{"formula": "tetragonal magnesium silver hafnium telluride MgAg₂HfTe₄", "sg": "I-42m, no. 121", "xc": "PET-MAD-S 1.6 (machine-learned potential)", "elastic constant C44 [GPa]": 9.33, "highest zone-centre vibration of the computed cell [cm⁻¹]": 233.1, "Poisson's ratio (Hill average)": 0.426, "longitudinal speed of sound in a polycrystal [km/s]": 2.968, "transverse speed of sound in a polycrystal [km/s]": 1.068, "elastic Debye temperature [K]": 112.2}
{"formula": "trigonal Al₄As₃P", "sg": "P3m1, no. 156", "xc": "GFN1-xTB (tight binding)", "elastic constant C44 [GPa]": 24.08, "Poisson's ratio (Hill average)": 0.307, "Vickers hardness (empirical estimate) [GPa]": 4.546, "longitudinal speed of sound in a polycrystal [km/s]": 5.551, "transverse speed of sound in a polycrystal [km/s]": 2.931, "elastic Debye temperature [K]": 350.6}
{"formula": "trigonal Cd₃S₅SeZn₃", "sg": "P3m1, no. 156", "xc": "Stillinger-Weber (force field)", "elastic constant C44 [GPa]": 33.22, "Poisson's ratio (Hill average)": 0.283, "longitudinal speed of sound in a polycrystal [km/s]": 5.171, "transverse speed of sound in a polycrystal [km/s]": 2.843, "elastic Debye temperature [K]": 333.3}
{"formula": "RbBiSTe", "sg": "R3m", "xc": "PET-OMAD-S (machine-learned potential)", "elastic constant C44 [GPa]": 20.46, "Poisson's ratio (Hill average)": 0.260, "longitudinal speed of sound in a polycrystal [km/s]": 3.072, "transverse speed of sound in a polycrystal [km/s]": 1.749, "elastic Debye temperature [K]": 181.0}
{"formula": "tetragonal lithium zirconium sulfide Li₄ZrS₄", "sg": "I-42m, no. 121", "xc": "PET-OMAD-S+D3(BJ) (machine-learned potential)", "elastic constant C44 [GPa]": 10.35, "Poisson's ratio (Hill average)": 0.310, "longitudinal speed of sound in a polycrystal [km/s]": 4.596, "transverse speed of sound in a polycrystal [km/s]": 2.411, "elastic Debye temperature [K]": 296.2}
{"formula": "rhombohedral strontium gold nitride Sr₂AuN", "sg": "R-3m, no. 166", "xc": "MACE-MPA-0 (machine-learned potential)", "elastic constant C44 [GPa]": 29.18, "Poisson's ratio (Hill average)": 0.274, "longitudinal speed of sound in a polycrystal [km/s]": 3.462, "transverse speed of sound in a polycrystal [km/s]": 1.933, "elastic Debye temperature [K]": 219.5}
{"formula": "W2TiMoS8", "sg": "P3m1", "xc": "rVV10", "elastic constant C44 [GPa]": 10.83, "Poisson's ratio (Hill average)": 0.260}
{"formula": "tetragonal Ca-Mg-Sn compound CaMgSn", "sg": "P4/nmm, no. 129", "xc": "PET-OMAD-S (machine-learned potential)", "elastic constant C44 [GPa]": 24.90, "Poisson's ratio (Hill average)": 0.233, "longitudinal speed of sound in a polycrystal [km/s]": 4.402, "transverse speed of sound in a polycrystal [km/s]": 2.598, "elastic Debye temperature [K]": 286.8}